Calculated properties

With PBEsol, we obtain for CdMgS5Zn3 in R3m, No. 160 (uniaxial [1-100] strain of -2%) a lattice parameter c of 48.23 Å, a crystallographic density Dx of 3.945 g cm⁻³, an avg. NN distance rNN of 2.344 Å, a shortest bond length from S to its first coordination sphere of 2.306 Å, a d_max from S to its first coordination shell of 2.505 Å and an average lateral strain of 0.640 %.
Calculations on CaZn7O8 in P3m1 (+1.5% biaxial strain in the (10-10) plane) with r2SCAN yield a lattice parameter c of 5.329 Å, a crystallographic density Dx of 5.183 g cm⁻³, an avg. NN distance rNN of 1.985 Å, a shortest bond length from Zn to its first coordination sphere of 1.947 Å, a d_max from Zn to its first coordination shell of 2.017 Å and an out-of-plane strain ε⊥ for the (10-10) orientation of -1.814 %.
With r2SCAN, we obtain for hexagonal WSi2 in P6222 (+1.6% uniaxial strain along [11-20]) a lattice parameter c of 6.576 Å, a crystallographic density Dx of 9.862 g cm⁻³, an avg. NN distance rNN of 2.556 Å, a shortest bond length from Si to its first coordination sphere of 2.546 Å, a d_max from Si to its first coordination shell of 2.703 Å and an average lateral strain of -0.299 %. When unstrained WSi2 (CrSi2 type (C40), P6222) is measured, the density is 10.12 g/cm³ (X-ray density). When unstrained WSi2 (CrSi2 type, hexagonal, P6222) is measured, a = 4.614, c = 6.414 Å (300 K).
Calculations on Ti2ZnN in P63/mmc (-1.2% uniaxial strain along [1-100]) with r2SCAN yield a lattice parameter c of 13.36 Å, a crystallographic density Dx of 5.628 g cm⁻³, an avg. NN distance rNN of 2.241 Å, a shortest bond length from N to its first coordination sphere of 2.054 Å, a d_max from N to its first coordination shell of 2.068 Å and an average lateral strain of 0.254 %.
With r2SCAN, we obtain for SiTa2 in P-3m1, No. 164 (-3% (10-10) biaxial strain) a lattice parameter c of 5.268 Å, a crystallographic density Dx of 12.52 g cm⁻³, an avg. NN distance rNN of 2.514 Å, a shortest bond length from Ta to its first coordination sphere of 2.514 Å, a d_max from Ta to its first coordination shell of 2.851 Å and an out-of-plane strain ε⊥ for the (10-10) orientation of 4.651 %. Measurements on unstrained SiTa2 (tetragonal, I4/mcm) find a density of 13.54 g/cm³ (X-ray density).
With r2SCAN, we obtain for In4BiSb2Se in I-42m (-1% biaxial strain in the (100) plane) a lattice parameter c of 13.03 Å, a crystallographic density Dx of 5.772 g cm⁻³, an avg. NN distance rNN of 2.813 Å, a shortest bond length from Se to its first coordination sphere of 2.776 Å, a d_max from Se to its first coordination shell of 2.776 Å and an out-of-plane strain ε⊥ for the (100) orientation of 1.258 %.
With r2SCAN, we obtain for Ag2GaSr in R-3m, No. 166 (uniaxial [1-100] strain of +0.8%) a lattice parameter c of 16.04 Å, a crystallographic density Dx of 6.327 g cm⁻³, an avg. NN distance rNN of 2.823 Å, a shortest bond length from Ga to its first coordination sphere of 2.698 Å, a d_max from Ga to its first coordination shell of 2.722 Å and an average lateral strain of -0.236 %.
Calculations on β-O2Pb (+1.2% (100) biaxial strain) with PBEsol yield a lattice parameter c of 3.454 Å, a crystallographic density Dx of 9.273 g cm⁻³, an avg. NN distance rNN of 2.169 Å, a shortest bond length from O to its first coordination sphere of 2.169 Å, a d_max from O to its first coordination shell of 2.194 Å and an out-of-plane strain ε⊥ for the (100) orientation of -1.924 %. When unstrained O2Pb (plattnerite (tetragonal), P42/mnm) is measured, the density is 9.4 g/cm³. When unstrained O2Pb (plattnerite, P42/mnm) is measured, a = 4.952, c = 3.386 Å.